| Compound | Space group | System | Functional | Result |
|---|---|---|---|---|
| Mo2CoNi2Si4 | Imm2 | - | HSE06 | density of states within about 0.4 eV of the Fermi level 0.351 states/eV per atom |
| WPt5 | Cmmm | (100) surface, 3.9 Å film | HISS | work function 5.5 eV |